compound; case; method; remark; thermochemical threshold energy at 0 K [eV]
polar dissociation of an isolated Ir(O)H2 molecule to IrH2⁺ and O⁻ by electron impact; -; B2GP-PLYP-D3(BJ)//ωB97X-D3(BJ); not checked against measurements; 12.12
gas-phase dissociative electron attachment e⁻ + SnH(OMe)2 → Sn(OMe)2 + H⁻; -; ωB97M-V//ωB97X-D3(BJ); not checked against measurements; 0.15
polar dissociation of an isolated Mg(CF3)Cl molecule to MgCl⁺ and CF3⁻ by electron impact; -; B2GP-PLYP-D3(BJ)//ωB97X-D3(BJ); not checked against measurements; 8.79
polar dissociation of an isolated Si2H3 molecule to SiHSiH⁺ and H⁻ by electron impact; parent molecule: disilenyl radical; B2GP-PLYP-D3(BJ)//ωB97X-D3(BJ); not checked against measurements; 9.66
the gas-phase dissociative electron attachment e⁻ + GaCl2(NHtBu) → GaCl(NHtBu) + Cl⁻; -; B2GP-PLYP-D3(BJ)//ωB97X-D3(BJ); not checked against measurements; 0.80
dissociative (e,2e) reaction of gas-phase Ga(O)H leading to neutral GaO and the H⁺ ion; -; ωB97M-V//ωB97X-D3(BJ); not checked against measurements; 16.39
the gas-phase dissociative electron attachment e⁻ + SnMe3(NHMe) → SnMe2(NHMe)⁻ + CH3; -; PBE0-D3(BJ)//ωB97X-D3(BJ); not checked against measurements; 1.20
gas-phase dissociative ionization e⁻ + GeHMeCl → GeMeCl + H⁺ + 2 e⁻; -; B2GP-PLYP-D3(BJ)//ωB97X-D3(BJ); not checked against measurements; 15.37
gas-phase dissociative electron attachment e⁻ + HfCp2Me → HfCpMe + Cp⁻; -; PBE0-D3(BJ)//ωB97X-D3(BJ); not checked against measurements; 2.94
gas-phase dissociative electron attachment e⁻ + PCl2(SMe) → PCl2⁻ + SMe; -; CCSD(T)//ωB97X-D3(BJ); not checked against measurements; 1.03
gas-phase reaction e + Zn(OH) → Zn⁺ + OH + 2e; -; r2SCAN-D4//ωB97X-D3(BJ); not checked against measurements; 11.35
gas-phase electron-impact dissociative ionization e + ZnF(OH) → Zn(OH)⁺ + F + 2e; -; ωB97M-V//ωB97X-D3(BJ); not checked against measurements; 13.90
gas-phase ion-pair formation e⁻ + BMeCl → BCl⁻ + CH3⁺ + e⁻; -; PBE0-D3(BJ)//ωB97X-D3(BJ); not checked against measurements; 12.91
AsBr2⁻ formation by electron attachment to gas-phase AsFBr2 with loss of a neutral fluorine atom; -; PBE0-D3(BJ)//ωB97X-D3(BJ); "not checked against measurements; a ground state's spin is unsure"; 2.50
the gas-phase dissociative electron attachment e⁻ + InCl2(OCH2CF3) → InCl2 + OCH2CF3⁻; -; r2SCAN-D4//ωB97X-D3(BJ); not checked against measurements; 0.55
the gas-phase dissociative ionization e⁻ + GeH3Br → GeH3⁺ + Br + 2 e⁻; -; r2SCAN-D4//ωB97X-D3(BJ); not checked against measurements; 11.63
reaction WCl3(NH2)(g) + e⁻ → WCl2(NH2)(g) + Cl⁻(g); -; PBE0-D3(BJ)//ωB97X-D3(BJ); not checked against measurements; 0.24
the gas-phase dissociative electron attachment e⁻ + (CF3)2C=CH2 → CF3CCH2⁻ + CF3; parent molecule: hexafluoroisobutene; CCSD(T)//ωB97X-D3(BJ); not checked against measurements; 2.66
dissociative (e,2e) reaction of gas-phase CH2ClBr leading to neutral CHClBr and the H⁺ ion; -; B2GP-PLYP-D3(BJ)//ωB97X-D3(BJ); this method's mean absolute error is over its lab check's limit; 17.59
reaction Ru(NH2)3(g) + e⁻ → Ru(NH2)2(g) + NH2⁻(g); -; ωB97M-V//ωB97X-D3(BJ); "not checked against measurements; a ground state's spin is unsure"; 2.60
gas-phase dissociative electron attachment e⁻ + WCl5(PMe3) → WCl4(PMe3)⁻ + Cl; -; r2SCAN-D4//ωB97X-D3(BJ); not checked against measurements; 0.94
dissociative (e,2e) reaction of gas-phase WF5(NH2) leading to neutral WF4(NH2) and the F⁺ ion; -; B2GP-PLYP-D3(BJ)//ωB97X-D3(BJ); not checked against measurements; 21.79
gas-phase dissociative electron attachment e⁻ + tmeda → (CH3)2NCHCH2N(CH3)2 + H⁻; parent molecule: tetramethylethylenediamine; CCSD(T)//ωB97X-D3(BJ); not checked against measurements; 3.09
the gas-phase dissociative electron attachment e⁻ + SnMe2(vinyl) → SnMe(vinyl)⁻ + CH3; -; ωB97M-V//ωB97X-D3(BJ); not checked against measurements; 0.73
reaction MgH(OH)(g) + e⁻ → Mg(OH)(g) + H⁻(g); -; PBE0-D3(BJ)//ωB97X-D3(BJ); not checked against measurements; 2.20
gas-phase dissociative ionization e⁻ + AsH2(OiPr) → AsH(OiPr)⁺ + H + 2 e⁻; -; r2SCAN-D4//ωB97X-D3(BJ); not checked against measurements; 10.56
Bi–Br bond scission on electron attachment to gas-phase BiBr giving Bi⁻ and neutral Br; -; B2GP-PLYP-D3(BJ)//ωB97X-D3(BJ); not checked against measurements; 1.61
ionizing electron–In(OAc)3 collision in the gas phase that yields the In(OAc)2 cation, a neutral OAc fragment and 2 free electrons; -; ωB97M-V//ωB97X-D3(BJ); not checked against measurements; 11.11
gas-phase dissociative ionization e⁻ + GaH2(SMe) → GaH(SMe)⁺ + H + 2 e⁻; -; r2SCAN-D4//ωB97X-D3(BJ); not checked against measurements; 10.23
gas-phase dissociative electron attachment e⁻ + PCl2(OSiMe3) → PCl(OSiMe3)⁻ + Cl; -; ωB97M-V//ωB97X-D3(BJ); not checked against measurements; 2.55
gas-phase ion-pair formation e⁻ + AlCl3(NCMe) → AlCl2(NCMe)⁺ + Cl⁻ + e⁻; NCMe: acetonitrile; r2SCAN-D4//ωB97X-D3(BJ); not checked against measurements; 7.42
gas-phase dissociative ionization e⁻ + CuMe → Cu⁺ + CH3 + 2 e⁻; -; CCSD(T)//ωB97X-D3(BJ); not checked against measurements; 10.23